## RhLaTeO6 (space group P-31c), temperature: 600, carriers: electrons, doping: 19
r²SCAN results
AMSET electron mobility along the second-best axis at 600 K: 1 cm²/(V s)
POP share of the total electron scattering rate at 600 K (pure crystal): 88 %
polar optical phonon scattering rate of electrons in the pure crystal at 600 K: 655.0 per ps
AMSET carrier mobility at an n-type doping level of 10¹⁹ cm⁻³ and T = 600 K: 0.0 cm²/(V s)
σ (AMSET, ne = 10¹⁹ cm⁻³, T = 600 K): 1 S/cm
(S²σ)_max along the best-performing axis (n-type, T = 600 K, AMSET): 2.5 μW/(cm K²)